| Formula | Space group | System | Theory | Remark | Ionization potential [eV] | experimental value |
|---|---|---|---|---|---|---|
| grossite (CaAl<sub>4</sub>O<sub>7</sub>) | - | (110) surface plane, top layer O, then Al, from the bulk band edges | DFT-HSE06 | - | 7.26 | - |
| Y<sub>3</sub>Au<sub>3</sub>Sb<sub>4</sub> (yttrium gold antimonide) | No. 220 | (100) surface plane, top layer a half layer of Y<sub>2</sub>Au<sub>2</sub>, then 2 Sb, from the bulk band edges | DFT-HSE06 | - | 4.73 | - |
| InGa7N8 | Cm | (001) surface, ending in Ga2N over N, from the bulk band edges | DFT-r2SCAN | - | 6.03 | - |
| Ba4Ir3TaO12 | R-3m | (10-14) surface, ending in half a plane of Ba2O2 over Ir, from the bulk band edges | DFT-HSE06 | - | 3.85 | - |
| SrB<sub>4</sub>S<sub>7</sub> | No. 31 | (100) surface plane, top layer BS<sub>2</sub>, then S, from the bulk band edges | DFT-HSE06 | - | 6.64 | - |
| Ge4Te3Se | P2/c | (010) surface, ending in 2 Te over 2 Ge, from the bulk band edges | DFT-HSE06 | - | 4.46 | - |
| ordered Mg<sub>0.75</sub>Cd<sub>0.25</sub>O | No. 31 | (110) surface plane, top layer CdO, then MgO, from the bulk band edges | DFT-HSE06 | - | 6.64 | - |
| Cs<sub>3</sub>Bi<sub>2</sub>Br<sub>9</sub> perovskite | - | (10-10) surface plane, top layer 2 Br, then CsBiBr, 2 Br and CsBiBr, from the bulk band edges | r²SCAN+rVV10 | - | 6.29 | - |
| Ba<sub>3</sub>Sn<sub>2</sub>P<sub>4</sub> (barium tin phosphide) | No. 14 | (10-1) surface plane, top layer Sn, then P, from the bulk band edges | r²SCAN+rVV10 | - | 3.87 | - |
| 3R-AgScO<sub>2</sub> | - | (11-20) surface plane, top layer AgScO<sub>2</sub>, then AgScO<sub>2</sub>, from the bulk band edges | DFT-HSE06 | - | 5.51 | - |
| CaCuCrS<sub>3</sub> (calcium copper chromium sulfide) | No. 11 | (001) surface plane, top layer S, then S and Cr, from the bulk band edges | DFT-r2SCAN | - | 5.15 | - |
| Rh2O3(III)-type In<sub>2</sub>O<sub>3</sub> | - | (010) surface plane, top layer O, then O and O, from the bulk band edges | DFT-r2SCAN | - | 7.31 | In2O3 (Ia-3): ionisation energy 8.15 eV |
| Ca<sub>2</sub>Fe<sub>7</sub>O<sub>11</sub> (calcium iron oxide) | No. 12 | (110) surface plane, top layer O, then FeO (out of FeO<sub>2</sub>) and O, from the bulk band edges | DFT-HSE06 | - | 4.91 | - |
| Ag<sub>3</sub>BiS<sub>3</sub> (silver bismuth sulfide) | No. 161 | (11-20) surface plane, top layer Ag, then AgS<sub>2</sub>, from the bulk band edges | DFT-HSE06 | - | 5.40 | - |
| Ag<sub>2</sub>HgSiSe<sub>4</sub> | No. 121 | (103) surface plane, top layer Se, then Si, from the bulk band edges | DFT-HSE06 | - | 5.97 | - |
| GdNbO<sub>4</sub> (gadolinium niobium oxide) | No. 88 | (112) surface plane, top layer O, then 2 O, from the bulk band edges | DFT-HSE06 | - | 8.38 | - |
| Ag2SiTe3 | Cc | (11-1) surface, ending in Te over Te and Si, from the bulk band edges | r²SCAN+rVV10 | - | 4.95 | - |
| kieserite-type ZnSeO<sub>4</sub>·H<sub>2</sub>O | - | (111) surface plane, top layer O, then O, from the bulk band edges | DFT-HSE06 | - | 9.32 | - |
| ordered GeSe<sub>0.25</sub>S<sub>0.75</sub> | No. 2 | (-112) surface plane, top layer 2 S, then Se, from the bulk band edges | r²SCAN+rVV10 | - | 5.40 | - |
| Bi<sub>2</sub>WO<sub>6</sub> (bismuth tungsten oxide) | No. 12 | (20-1) surface plane, top layer 2 O, then O, from the bulk band edges | DFT-HSE06 | - | 7.32 | - |
| SnS (tin sulfide) | No. 63 | (010) surface plane, top layer Sn, then S, from the bulk band edges | DFT-HSE06 | - | 5.06 | SnS (Pnma): ionisation energy 4.71 eV (single crystal, 300 K, XPS) |
| CaZn<sub>2</sub>(PO<sub>4</sub>)<sub>2</sub> | No. 2 | (010) surface plane, top layer O, then Zn, from the bulk band edges | DFT-HSE06 | - | 8.35 | - |
| A-type Y<sub>2</sub>O<sub>3</sub> | - | (10-11) surface plane, top layer a half layer of O, then Y, from the bulk band edges | DFT-r2SCAN | - | 6.16 | - |
| AlMnNd₃S₇ | P6₃, hexagonal | (112̄0) surface plane, top layer Nd, then NdS₂, from the bulk band edges | DFT-HSE06 | 4f levels left out | 4.57 | - |